Computed values

B3LYP run on Na3CrH6 (C2/m, #12), under biaxial strain of -1.5% in the (001) plane finished: calculated band gap = 4.71 eV